At the r2SCAN with spin–orbit coupling level, C<sub>12</sub>H<sub>8</sub>CuN<sub>5</sub>S<sub>2</sub> (space group P-1, triclinic) shows a spin splitting of the valence band of 0.00 meV, a valence-band spin-splitting coefficient α of 0.00 eV Å, a conduction band spin-splitting energy of 0.00 meV and a conduction-band spin-splitting coefficient α of 0.00 eV Å.